AlZn2Nb2 (space group Cmmm, orthorhombic) by r2SCAN meta-GGA -> electric field gradient Vzz at Nb -10.7 ×10²¹ V/m², EFG asymmetry parameter η at the Nb site 0.40, unsigned quadrupole coupling constant (QCC) of Nb 83.0 MHz, highest-frequency Nb NQR line 13.7 MHz, electric field gradient Vzz at Zn 4.46 ×10²¹ V/m², EFG asymmetry parameter η at the Zn site 0.42